Calculated properties

* Pd₁₅Sn₄Sb [P4/mmm]: r²SCAN absorption of a small sphere in water (400 to 700 nm) 13 μm²/μm³, absorption of a small sphere in water (700 to 1350 nm) 2.6 μm²/μm³